a Ge vacancy near the interface of HfO2 on Ge(001), 3.2 Å into the Ge from interface 1, the upper (001) face of Ge against HfO2, at a site bonded to 4 Ge, Fermi level at the VBM of Ge, against Ge by DFT-HSE06 (remark: one site in one model; includes a wider rearrangement of the stack; an unsure charge correction; not checked against measurements) → defect formation energy in charge state +4 0.01 eV, defect formation energy in charge state +3 -0.14 eV, defect formation energy in charge state +2 -0.16 eV, defect formation energy in charge state +1 0.40 eV
monoclinic hafnium oxide, Hf-site Hg (Hg_Hf), charge state -3, total spin 1/2, approximate point group C1 by r2SCAN on HSE06 geometries (remark: this charge is never the stable one) → total spin population on the Hf atoms 0.11 electrons, total spin population on the Hg atoms 0.43 electrons, total spin population on the O atoms 0.46 electrons
monolayer GeSe (SnS type), in a form that is relaxed from a start with the two planes slid opposite ways, and the metals close together between the chalcogens, on the polar form's lattice by DFT-PBEsol (remark: not checked against measurements; the gap closes, so it's sensitive to the k-mesh) → energy referenced to the polar state 114.22 meV per 4-atom cell
lattice diffusion of N in Ir by DFT-r2SCAN (remark: this method missed its lab check) → energy penalty for substitutional occupancy by N relative to its most stable state there 0.93 eV, energy of the N interstitial relative to the lowest-energy N configuration there 0.00 eV
the reaction Ta(CH3)2(NH)Cl2* → Ta(CH3)2Cl2* + NH* on N-terminated ε-TaN(10-11) by RPBE//rev-vdW-DF2 (remark: the barrier may be far too high, as the path may not begin at the reactant's lowest pose; only an estimate, as no saddle converged) → activation energy from the adsorbed reactant 0.55 eV
iridium monosilicide (Pnma), Co diffusion by exchange with a vacancy, Si sublattice, paired with V_Si, lattice parameters b < a < c by PBEsol on r2SCAN geometries (remark: the same calculation in r2SCAN missed its lab check; an upper bound) → diffusion activation energy at constant vacancy concentration 0.44 eV
Os-Al compound OsAl (Pm-3m), dissolved Mn, Δμi ≤ 0 and vacancy E_f ≥ 0 as the only bounds on the rich limits, no limits from other compounds by RPBE on r2SCAN geometries (remark: the same calculation in r2SCAN missed its lab check; this route is in doubt) → activation energy for Os-vacancy-mediated diffusion at equilibrium under Os-rich conditions, referenced to the most stable site 4.16 eV, equilibrium Ea for Os-vacancy-assisted diffusion from the ground-state site, Al-rich 3.24 eV
single interstitial La atom in a-HfSiO4, q = +3, cell-to-cell mean by PBEsol on r2SCAN geometries (remark: not checked against measurements; a learned potential made the glass; a lower path may be missing; the glass settles at the lowest site, which raises the barrier) → diffusion barrier for 10 Å of travel starting at the global-minimum site 3.00 eV
gas-phase reaction Ti(C5Me5)H3 → Ti(C5Me5)H2 + H by ωB97M-V//PBE0-D3(BJ) (remark: not checked against measurements; a structure keeps a stray imaginary mode) → ΔGr at 700 K and 1 bar 143 kJ mol⁻¹
gas-phase oxidative addition TaHCp2 + Si2H6 → TaH(SiH3)2Cp2 by transition-state theory with Eckart tunneling on PW6B95-D3(BJ)//ωB97X-D3(BJ) (remark: the same calculation in ωB97M-V missed its lab check on rates; spin-contaminated; needs a change of spin, so may be far slower; may be far slower at low pressure; strong spin-orbit coupling is left out) → log10 of the high-pressure-limit rate constant (cm³ molecule⁻¹ s⁻¹) for the singlet pathway at 100 °C -17.1, log10 of the high-pressure-limit rate constant (cm³ molecule⁻¹ s⁻¹) for the singlet pathway at 200 °C -16.7, log10 of the high-pressure-limit rate constant (cm³ molecule⁻¹ s⁻¹) for the singlet pathway at 300 °C -16.4, log10 of the high-pressure-limit rate constant (cm³ molecule⁻¹ s⁻¹) for the singlet pathway at 400 °C -16.1
model 3 of an O vacancy near the interface of SiO2 on polar 4H-SiC faces, SiO2/4H-SiC interface #2 (C-face, (000-1)), 5.2 Å on the amorphous SiO2 side, bonded to 2 Si by DFT-HSE06 (remark: one site in one model; a metastable level; not converged with the cell's size; this method missed its lab check) → vertical transition level for charge +2 to +1 above the VBM of 4H-SiC 3.31 eV, Franck-Condon shift in the final state of the +2 → +1 charge transition 2.19 eV, configuration-coordinate difference ΔQ between the +2 and +1 charge states 4.3 amu^½ Å
GaP(110) at zero adsorbate coverage, etch step *PH + HCl(g) → Cl (on 1 Ga) + *PH-H (HCl splitting its H-Cl bond; once the site has reacted with 1 HCl), surface unit cell of 1.25 nm² by r2SCAN+rVV10 (remark: not checked against measurements) → pre-reaction adsorption energy, negative for a bound state -0.85 eV, reaction energy relative to the separated reactants -0.56 eV
gaseous AlCl2(AsH3), name: (arsine)dichloroaluminium by G0W0@ωB97X-D3(BJ)//ωB97X-D3(BJ) (remark: not checked against measurements) → electron binding energy of occupied level 1, numbered downward from the highest with degenerate levels taken together 7.7 eV, electron binding energy of occupied level 2, numbered downward from the highest with degenerate levels taken together 11.0 eV, electron binding energy of occupied level 3, numbered downward from the highest with degenerate levels taken together 11.2 eV, electron binding energy of occupied level 4, numbered downward from the highest with degenerate levels taken together 11.5 eV, electron binding energy of occupied level 5, numbered downward from the highest with degenerate levels taken together 11.9 eV, electron binding energy of occupied level 6, numbered downward from the highest with degenerate levels taken together 12.7 eV
amorphous In-Ga oxide (In:Ga = 1:5), Ga atom (bonded to 4 O; 3.22 Å from the defect) at interstitial H (charge +1; as a hydroxyl; nearest metals Ga at 2.3 Å, Ga at 2.5 Å, Ga at 2.6 Å, Ga at 3.0 Å and Ga at 3.2 Å) by HSE06 on r2SCAN geometries (remark: such values missed their lab check; a learned potential made the glass) → ⁷¹Ga C_Q -20.6 MHz
wurtzite GaN (P63mc), Mn on Ga's site next to O on N's site, charge 0, spin 5/2, about Cs symmetry, nucleus: Ga with 4 N at 1.91 to 1.97 Å, 3.19 Å from the atom with the most spin, mean of 2 alike by DFT-HSE06 → e²qQ/h for ⁶⁹Ga -8.47 MHz, ηQ 0.58, site spin magnetisation (Voronoi-cell integration) 0.007 electrons, s-orbital spin population in the atom's PAW sphere 0.002 electrons, PAW-sphere p spin population of the atom 0.003 electrons, d contribution to the site's PAW-sphere spin magnetisation 0.002 electrons
wurtzite ZnO with Cd on 8.33% of the cation sites, (0001) film at +1% biaxial strain, one quasi-random Zn44Cd4O48 cell by r2SCAN+rVV10 (remark: this method missed its lab check) → high-frequency dielectric constant perpendicular to the c axis 4.61, ε∞,∥ 4.60
Nb(CH3O)2Cl3 + CH3OH → Nb(CH3O)3Cl2 + HCl (gas-phase protonolysis) by PBE0-D3(BJ)//ωB97X-D3(BJ) (remark: the same calculation in ωB97M-V missed its lab check on transition metals' reaction enthalpies) → molar reaction enthalpy ΔrH at T = 298 K -2.2 kJ mol⁻¹
aqueous-phase oxidation of the silicon–germanium bond in SiH3-GeH3 (a model cluster for SiGe) using H2O2 as the oxidant along with HF, 3 more explicit waters, c(etchant) = 1 mol/L, etchant preassembled, oxidation in multiple steps by r2SCAN-D4/SMD//B3LYP-D4 (remark: this method missed its lab check) → G_rel of the reactant complex (RC) at 25 °C, with the infinitely separated reactants set to zero 24.9 kJ mol⁻¹, free energy ΔG of the reaction intermediate referenced to infinitely separated reactants (adduct, 25 °C) 90.7 kJ mol⁻¹, Gibbs free energy of TS2 relative to separated reactants (Ge–O formation, Si–Ge cleavage, O–O cleavage and 2 H transfers, 25 °C) 88.7 kJ mol⁻¹, Gibbs free energy change from the separated reactants to the product complex at 25 °C -402.1 kJ mol⁻¹
H-terminated Ge(110) (one H per top Ge) with 4.4 O per nm² adsorbed, reaction H2O(g) → O(surface) + H2(g), surface unit cell of 1.36 nm² by r2SCAN+rVV10 (remark: this method missed its lab check on metals) → average reaction energy from zero to this coverage -0.29 eV
clean AlN(11-20), reaction AsH3(g) → AsH2* + H* (dissociative adsorption; AsH2 goes to the Al atom and H to the N atom) at two bonded surface atoms (bare Al and bare N), 1.07 nm² cell by RPBE//r2SCAN+rVV10 (remark: not checked against measurements) → adsorption energy prior to reaction (negative values indicate binding) -0.29 eV, reaction energy ΔE (separated reactants → product) -0.85 eV
periodic bulk crystal of ScF3 (Pm-3m), etch reaction ScF3(s) + CF3COOH(g) → ScF2(CF3COO)(g) + HF(g) by ωB97M-V//r2SCAN+rVV10 (remark: only r2SCAN+rVV10 has a lab check's verdict) → overall ΔE per removed atom 3.44 eV
bare (111)-oriented palladium surface, C atom (bonded to H, 2 C and Ru; C-C 1.44 to 1.48 Å, C-Ru 2.14 Å; one of 2 alike) of intact adsorbed Ru(EtCp)2, surface coverage 0.95 nm⁻² by r2SCAN on r2SCAN+rVV10 geometries (remark: partly dissociated, with a bond stretched by over 18%) → ground-state QTAIM charge of C -0.12 e, final-state Bader charge of C, including the core-hole charge -1.15 e, extra electrons in the adsorbate's Bader volumes with the core hole relative to the ground state (overestimate of charge transfer) 0.89, initial-state ΔBE(C 1s) range across like atoms (max − min) 0.12 eV
reaction Ni(CH2CHCH2)Cp(g) + 3 CH3CH(CH3)OH(g) → Ni(s) + 3 CH3C(CH3)O(g) + 8/3 CH3CHCH2(g) by ωB97M(2) with measured sublimation enthalpies (remark: the same calculation in ωB97M-V missed its lab check) → change in enthalpy on reaction, ΔH, at 298 K 1.15 eV
clean (-111) face of ZrO2 in the monoclinic phase, N atom (bonded to 2 C and Zr, and to Zr of the surface; one of 3 alike) of intact adsorbed ZrCp(NMe2)3, surface coverage 0.75 nm⁻² by HSE06 ΔSCF on r2SCAN+rVV10 geometries (remark: its lab check passed, but had no case like this) → N 1s BE (vs. E_vac of the adsorbate-free surface, one-point calibration to experiment) 403.37 eV